Calculated properties

Compound & Space group & Case & Theory & Remark & Result & experiment \\
\hline
CsKHfF6 & P3m1 & - & PET-MAD-S 1.6 (machine-learned potential) & - & bulk modulus B0 26 GPa & - \\
Hg4S2SeTe & P3m1 & P3m1 configuration, 40% heteroatomic pairs & PBEsol & - & atomic volume 28.6 Å3/atom & - \\
La2Ni7 & R-3m & biaxial ε∥ = -2%, (0001) plane & PET-MAD-S 1.6 (machine-learned potential) & - & total energy per atom referenced to zero strain 8.322 meV per atom; average in-plane normal stress (+ tensile, − compressive) -4.684 GPa & - \\
wurtzite AlSb & - & - & HSE06@PBE & - & calculated band-gap energy 1.51 eV & AlSb (zincblende, F-43m): band gap 1.58 eV (300 K) \\
GaAlCO & P3m1 & uniaxial strain ε = +1.2% along [0001] & MACE-MPA-0 (machine-learned potential) & doubtful: it relaxed to a cell whose proportions differ from the given one's by over 8% & atomic volume 12.4 Å3/atom & - \\
PdPtGeSi & Pm & +2% biaxial strain in the (001) plane & PET-OMAD-S (machine-learned potential) & - & atomic volume 15.6 Å3/atom & - \\
In2GaAl2P5 & R3m & - & PET-MAD-S 1.6+D3(BJ) (machine-learned potential) & - & lowest ω_opt(Γ) (< 0 if imaginary) 43.52 1/cm & - \\
MoO3 & Pm-3m & - & r2SCAN+SOC & - & Voigt–Reuss–Hill shear modulus 122.9 GPa; polycrystalline Young's modulus (Hill) 313.3 GPa; elastic tensor component C11 587.5 GPa; elastic tensor component C12 53.38 GPa; elastic tensor component C44 68.71 GPa; νH 0.274 & - \\
LaYTa2O8 & C2 & - & SevenNet-0 (machine-learned potential) & without LO-TO splitting & highest Γ-point phonon frequency 776 1/cm & - \\
PAsO4 & Pnma & -1% biaxial strain in the (100) plane & r2SCAN+D3(BJ) & - & total energy per atom referenced to zero strain 1.531 meV per atom; average in-plane normal stress (+ tensile, − compressive) -1.671 GPa & - \\
MgCdZn2O4 & P3m1 & biaxial ε∥ = +1.5%, (0001) plane & PBEsol & - & electron effective mass m* 0.14 m0 & - \\
marcasite-type FeSe2 & Pnnm & - & r2SCAN & - & calculated lowest direct band-gap energy E_dir 1.336 eV & - \\